Crystal  Space group  Case  Theory  Remark  E_surf [J/m^2]
Ga2ZnSiAs4  No. 121  (102) face  r2SCAN+rVV10  -  0.90
Ti3N4  Cmmm  (010) surface  DFT (r2SCAN)  -  0.84
tetragonal GeS2  I-42d  (112) surface  r2SCAN+rVV10  -  0.59
TiO4H4  No. 43  (311) face  r2SCAN+U+rVV10  perhaps lowered by a distortion  0.57
barium platinum selenide (BaPtSe2)  No. 63  (110) face  r2SCAN+rVV10  -  0.46
Al6ZnSiP8  No. 156  (21-30) face  DFT (r2SCAN)  -  0.92
Ti6AuO12Cl  No. 15  (100) face  DFT (r2SCAN)  -  0.47
ReTa2RhBi12O28  No. 1  (01-1) face  DFT (r2SCAN)  -  0.62
BaLa3Sb3  R3c  (21-31) surface  DFT (r2SCAN)  -  0.73
Ca3Si2Te6  P-31c  (0001) surface  DFT (r2SCAN)  -  0.33
Zr3PS4  R-3m  (0001) surface  DFT (PBEsol)  -  0.03
Ba4P2S  No. 122  (112) face  r2SCAN+rVV10  -  0.68